Computed values

- HfCp2Cl2 adsorbed on hydroxylated monoclinic HfO2(-111), with 2.3 terminal OH and 2.3 bridging OH per nm², molecular adsorption, coverage 0.76 nm⁻²: ωB97M-V//r2SCAN+rVV10 (remark: not checked against measurements) electronic adsorption energy ΔE_ads, exothermic negative -1.77 eV
- Hf(OiPr)4 adsorbed on amorphous SiO2 with 4.1 F per nm², coverage 0.69 per nm², intact: r2SCAN+rVV10 (remark: not checked against measurements; one small patch, and a learned potential made the glass; counts from the monomer, though the vapour can be largely dimers; the surface is metastable, as it has a lower form) electronic adsorption energy ΔE_ads, exothermic negative -1.40 eV